Calculated properties

Calculations on antiparallel (AP) bilayer GeI2 at 50% of the sliding displacement from AbC/AcB to AbC/BaC (sites lettered from the bottom, anions in capitals) with optB86b-vdW (remark: not checked against measurements; sensitive to the choice of valence shells) yield a total energy relative to the AbC AcB stacking of 17.15 meV per unit cell and an interlayer distance between facing atomic planes of 3.508 angstrom.
With DFT (LDA), we obtain for an antiparallel bilayer of CdI2-type ZnBr2 on PtSe2 in AbC CbA stacking (sites lettered from the bottom, anions in capitals, strained to a common lattice) (remark: not checked against measurements) a total energy relative to the AbC AcB stacking of 49.51 meV per unit cell, an interlayer distance between facing atomic planes of 3.725 angstrom and an electrostatic potential of the top vacuum region relative to the bottom one of 108.8 mV.
Calculations on the ZrSSe/ZrS2 heterobilayer, ZrSSe top layer (Se-Zr-S from below) offset by 7/12 of the cell's long diagonal from AbC CbA stacking (sites lettered from the bottom, anions in capitals, strained to a common lattice, AbC AcB is at 1/3) with r²SCAN+rVV10 (remark: not checked against measurements) yield a total energy relative to the AbC AcB stacking of 8.67 meV per unit cell, an interlayer distance between facing atomic planes of 3.172 angstrom and an electrostatic potential of the top vacuum region relative to the bottom one of 20.2 mV.